{"formula": "wurtzite aluminum antimonide", "sg": "P6_3mc, #186", "case": "+2.25% biaxial strain in (0001), no Poisson relaxation", "xc": "GW (G0W0 from PBE)", "calculated minimum direct band gap [eV]": 1.391, "measured": "unstrained AlSb (F-43m): smallest direct gap 2.3 eV (300 K)"}
{"formula": "TaMoCo2", "sg": "Cmmm, #65", "case": "+3.6% shear deformation between [001] and [100]", "xc": "PET-OMat-S (machine-learned potential)", "remark": "without LO-TO splitting", "highest phonon wavenumber at q = 0 (without LO–TO splitting) [cm^-1]": 243}